Calculated properties

Q: What does r²SCAN give for Y2CuGe3 (space group Pmm2)?
A: The density of states at the Fermi level is 0.38 per eV per atom.